First-principles data

a-In-Ga-Sn-O (In:Ga:Sn = 4:1:1) containing an H_i defect, mean over samples, Fermi level at the conduction band minimum, against ½H2 by HSE06 (relaxed in HSE06) (remark: a learned potential made the glass; not checked against measurements) → min. E_f over sites (charge state +1) -1.53 eV, lowest formation energy over sites at charge -1, considering only hydride configurations at -1 1.05 eV
a-In-Sn-Zn-O (In:Sn:Zn = 1:1:1) containing an H_i defect, E_F at CBM, ½H2 as reference state, 150-atom structure no. 4 by HSE06 (relaxed in HSE06) (remark: a learned potential made the glass; not checked against measurements) → min. E_f over sites (charge state +1) -1.41 eV, lowest formation energy over sites at charge -1, considering only hydride configurations at -1 1.09 eV, formation energy E_f at the most favorable site for OH with two neighboring trapped electrons at charge -1 0.11 eV
hydrogen interstitial defect in a-In-W-O, In/W = 5/1, E_F at CBM, ½H2 as reference state, 165-atom structure no. 4 by DD-PBE0 (remark: a learned potential made the glass; not checked against measurements; includes a lasting rearrangement of the glass) → formation energy E_f at the most favorable site for OH with two neighboring trapped electrons at charge -1 -0.94 eV
interstitial H in amorphous In-Mg oxide (In:Mg = 5:1), 145-atom sample no. 3, Fermi level at the conduction band minimum, against ½H2 by DFT-r2SCAN (remark: a learned potential made the glass; not checked against measurements; the trap may ionise in a larger cell; includes a lasting rearrangement of the glass) → formation energy E_f at the most favorable site for OH with two neighboring trapped electrons at charge -1 0.87 eV